Computed values

At the DD-PBE0 on HSE06 geometries level, an aluminum–oxygen divacancy (V_Al–V_O) in theta-Al2O3 (C2/m) (+2 charge state, total spin 3/2, 4-fold coordinated Al site (mean Al–O distance 1.77 Å) and 3-fold coordinated O site (mean O–Al distance 1.83 Å), approximate point group Cs) (remark: the ground state is unsure) shows a total net spin on aluminum atoms of -0.07 electrons and a total net spin on oxygen atoms of 3.07 electrons.